[r²SCAN+rVV10] Ti2NbCN2 [I4mm], neutral Ti vacancy (next to 1 C and 5 N), 54-atom cell: density of states within about 0.4 eV of the Fermi energy = 0.319 states/eV per atom
[HSEsol] tetragonal LaTiPO [P4/nmm, no. 129], point defect As_P, substituted fraction x = 1/8: density of states within about 0.4 eV of the Fermi energy = 0.328 states/eV per atom